r2SCAN with HSE06 band edges run on chalcopyrite ZnSnN2, lithium substitutional on zinc (Li_Zn), reservoirs: phases into which the host would decompose finished: defect formation energy E^f for a mid-gap Fermi level = 1.98 eV
r2SCAN+rVV10 with HSE06 band edges run on BiScS3 in P21/m, No. 11, scandium-on-bismuth antisite defect (Sc_Bi), under the most favorable growth conditions for the defect finished: defect formation energy E^f for a mid-gap Fermi level = 0.21 eV
r2SCAN with HSE06 band edges run on TbSF in P4/nmm, No. 129, missing sulfur atom (v_S), under the most favorable growth conditions for the defect (remark: further charges may be stable) finished: defect formation energy E^f for a mid-gap Fermi level = -0.75 eV
r2SCAN with HSE06 band edges run on Ca2ZrTiSi2O10 in P-1, No. 2, lanthanum substitutional on calcium (La_Ca), under the most favorable growth conditions for the defect (remark: further charges may be stable) finished: defect formation energy E^f for a mid-gap Fermi level = -1.19 eV